Simulation summary

DFT-PBEsol gives Al substituting for Ge (AlGe) (9-fold site) in CuCo₂Ge₂ in P2/c, monoclinic (1 in 12) (remark: doubtful: it relaxed to a cell whose proportions differ from the given one's by over 8%) a substitution energy E_sub of -0.38 eV.

DFT-HSE06 predicts that Cd substituting for Cu (CdCu) in PdCuSn₄ in Fmmm, orthorhombic (1 in 4) (remark: doubtful) has a substitution energy E_sub of 0.22 eV.

DFT-PBEsol predicts that As substituting for Ge (AsGe) (next to 1 Ge, 1 Si and 2 Sn) in ordered Sn₀.₃Ge₀.₃Si₀.₄ in Cm, monoclinic (1 in 9) has a substitution energy E_sub of 0.38 eV.

WC gives Pd substituting for Au (PdAu) (site 4 of 4) in Ca₃Au₈Si₃ in P1̄, triclinic (1 in 16) (remark: doubtful: it includes the strain energy of another functional's geometry) a substitution energy E_sub of -0.64 eV.

BLYP+D3(BJ) gives S substituting for P (SP) (site 5 of 5) in ordered InP₀.₆₂₅As₀.₃₇₅ in P3m1, trigonal (1 in 15) (remark: doubtful: it includes the strain energy of another functional's geometry) a substitution energy E_sub of -0.55 eV.

SevenNet-0 (machine-learned potential) gives Sn substituting for Pt in B20 PtAl in P213 (1 in 16) a substitution energy E_sub of 2.94 eV.

DFT-HSE06 predicts that C substituting for O (CO) (site 5 of 5) in yttrium oxyorthogermanate (Y₂GeO₅) in C2/c, monoclinic (1 in 20) has a substitution energy E_sub of 8.38 eV.

DFT-HSE06 predicts that Al substituting for Cd (AlCd) (next to 2 Se and 2 Te) in MgCd₂SeTe₂ in Imm2, orthorhombic (1 in 10) (remark: doubtful: it includes the strain energy of another functional's geometry) has a substitution energy E_sub of 1.07 eV.

DFT (LDA) predicts that Cd substituting for In (site 2 of 4) in HgIn4P4S in R3m (1 in 16) (remark: doubtful: it includes the strain energy of another functional's geometry) has a substitution energy E_sub of 1.12 eV.

r²SCAN+SOC gives B substituting for C (B_{C}) (site 4 of 4) in Ta₇VC₈ in P1̄, triclinic (1 in 16) (remark: doubtful: it includes the strain energy of another functional's geometry) a substitution energy E_sub of 0.08 eV.

DFT (LDA) gives Ag substituting for Zn (AgZn) in wurtzite zinc selenide in P6₃mc, hexagonal (1 in 18) (remark: doubtful: it includes the strain energy of another functional's geometry) a substitution energy E_sub of 1.97 eV.

DFT-r2SCAN predicts that Bi substituting for Te (BiTe) in Rb₂KTeH in P4/mmm, tetragonal (1 in 8) has a substitution energy E_sub of 2.61 eV.

DFT (LDA) predicts that Cl substituting for F (ClF) (2-fold site) in Zn₂SiF₈ in C2/m, monoclinic (1 in 24) (remark: doubtful: it includes the strain energy of another functional's geometry) has a substitution energy E_sub of 3.42 eV.

DFT-r2SCAN gives Si substituting for Ge (SiGe) in germanium diselenide (GeSe₂) in I4̄2d, tetragonal (1 in 16) a substitution energy E_sub of -0.61 eV.

DFT-PBEsol predicts that Ba substituting for Ca (BaCa) in alpha-ThSi2-type calcium disilicide (1 in 10) has a substitution energy E_sub of 0.26 eV.

DFT-HSE06 predicts that Sb substituting for Te (SbTe) (3-fold site) in BaYAgTe₃ in Cmcm, orthorhombic (1 in 18) (remark: doubtful) has a substitution energy E_sub of 2.30 eV.

DFT-r2SCAN predicts that Sn substituting for As (site 2 of 2) in In7P3As4 in R3 (1 in 8) (remark: doubtful) has a substitution energy E_sub of 1.78 eV.

DFT-r2SCAN gives Pt substituting for Au (site 2 of 2) in Au in C2/m (1 in 27) a substitution energy E_sub of 0.09 eV.

DFT-r2SCAN gives O substituting for C (O_{C}) (next to 6 Ta) in Ta₄VC₅ in I4/mmm, tetragonal (1 in 25) (remark: doubtful: the cells may differ in a second way, such as a distortion that only some of them made, so their differences needn't come from the stated change) a substitution energy E_sub of -2.54 eV.

MACE-MPA-0 (machine-learned potential) predicts that Fe substituting for Mn (FeMn) in MnNi₃ in P6₃/mmc, hexagonal (1 in 6) has a substitution energy E_sub of 0.10 eV.

MACE-MPA-0+D3(BJ) (machine-learned potential) gives Bi substituting for Mn in Cd2MnHgTe4 in Pmm2 (1 in 4) a substitution energy E_sub of 0.92 eV.

DFT (LDA) gives Ga substituting for Al (GaAl) (site 2 of 3) in TaIr₄Al₅ in P4/mmm, tetragonal (1 in 20) (remark: doubtful: it includes the strain energy of another functional's geometry) a substitution energy E_sub of 0.58 eV.

PET-OMat-S (machine-learned potential) predicts that As substituting for Se (AsSe) (site 2 of 2) in ordered ZnS₀.₆₂₅Se₀.₃₇₅ in Pmm2, orthorhombic (1 in 6) has a substitution energy E_sub of 1.85 eV.

DFT-PBEsol gives Li substituting for Ga (site 2 of 3) in Ga7Te10 in R32 (1 in 14) a substitution energy E_sub of -0.84 eV.